Computed values

1. homogeneous gas reaction SiHCl₃ + O → SiCl₃ + OH (abstraction by O): PBE0-D3(BJ)//ωB97X-D3(BJ) (remark: the same calculation in ωB97M-V missed its lab check on activation energies) ΔH‡(298 K) relative to separated reactants on the triplet surface -12.2 kJ mol⁻¹
2. gas-phase reaction SiCl(CH₃)₃ + HCOOH → Si(CH₃)₃(OCHO) + HCl: CCSD(T)//ωB97X-D3(BJ) (remark: the same calculation in ωB97M-V missed its lab check on activation energies) activation enthalpy ΔH‡ at 298 K for the singlet pathway from isolated reactants 100.1 kJ mol⁻¹
3. gas-phase reaction GeMe3(OiPr) → GeHMe3 + Me2CO: ωB97M(2)//PBE0-D3(BJ) (remark: not checked against measurements) Δ‡H at 298 K (one step) 252.3 kJ mol⁻¹
4. gas-phase reaction TaO(NMe2)3 → Ta(O)H(NMe2)2 + MeN=CH2: CCSD(T)//PBE0-D3(BJ) (remark: not checked against measurements) Δ‡H at 298 K (one step) 193.5 kJ mol⁻¹
5. gas-phase reaction Al(CH3CH(CH3)O)(C2H5)2 → AlH(CH3CH(CH3)O)(C2H5) + C2H4: r2SCAN+rVV10//PBE0-D3(BJ) (remark: the same calculation in ωB97M-V missed its lab check on main-group barriers) one-step enthalpy of activation, 298 K 130.6 kJ mol⁻¹
6. gas-phase reaction PH2(iBu) → PH3 + Me2C=CH2: PBE0-D3(BJ) (remark: not checked against measurements) Δ‡H at 298 K (one step) 275.9 kJ mol⁻¹, ΔS‡ (298 K, 1 bar), one step 2 J/(mol K)
7. gas-phase reaction SnEt2 → SnHEt + C2H4: r2SCAN-D4//PBE0-D3(BJ) (remark: not checked against measurements; the saddle lies below the separated products) Δ‡H at 298 K (one step) 66.4 kJ mol⁻¹
8. the gas-phase reaction GaH2(OEt) → GaH + EtOH: PBE0-D3(BJ) (remark: not checked against measurements) Δ‡H at 298 K (one step) 222.8 kJ mol⁻¹, ΔS‡ (298 K, 1 bar), one step 5 J/(mol K)